First-principles data

When P21/c-phase Hf₀.₅Zr₀.₅O₂ with 3.12% of the cation sites taken by Sc and 1.56% of the anion sites taken by H (stress-free, one quasi-random Zr16Hf15ScO63H cell) is calculated with r2SCAN+rVV10, the effective coordination number of oxygen is 3.5, the average first-shell bond length of O is 2.134 Å, the effective coordination number of hydrogen is 2.9 and the average first-shell bond length of H is 2.137 Å.
When N_Si–Niᵢ in Si (net spin 1 μB at charge 0 and 0 μB at charge -1) is calculated with DD-r2SCAN (remark: such barriers missed their lab check, and real ones can be far lower), the Marcus barrier for electron capture in charge state 0 is 0.56 eV and the non-radiative hole-capture barrier by Marcus theory, starting from charge state -1 is 0.25 eV.
We ran r2SCAN ΔSCF on r2SCAN+rVV10 geometries on a surface Hf atom (bonded to 3 O and 3 F, and to As of the adsorbate; 2.7 Å below the adsorbate-free surface's top heavy atom) beside intact adsorbed AsH3 on amorphous HfO₂ with a surface fluorine density of 6.7 nm⁻² (coverage 0.84 per nm²) (remark: its lab check passed, but had no case like this; one small patch, and a learned potential made the glass; the surface is metastable, as it has a lower form; its calibration, in a metal, may not carry over; a bond of the surface opens; less sure for a transition metal in a compound) and found that its Hf 4f7/2 BE (vs. E_vac of the adsorbate-free surface, one-point calibration to experiment) is 22.50 eV.
When the aqueous-phase hydrolysis of the Al-N linkage by H₃O⁺ in the AlCl₂(H₂O)-NH₂ cluster representing AlN (3 further explicit waters, etchant at 1 mol/L, hydrolysis) is calculated with ωB97M-V/C-PCM//B3LYP-D4 (remark: this method missed its lab check; the metal has fewer neighbors than in many solids, so may react far more easily than its film; the metal may hold too few waters; ωB97M-V's barriers on metals are below measured ones), the Gibbs free energy barrier at 25 °C (largest rise from the reactants or any preceding minimum) is 61.9 kJ/mol and the lg(k/s⁻¹) per bond from Eyring theory at 25 °C and c(etchant) = 1 mol/L is 1.9.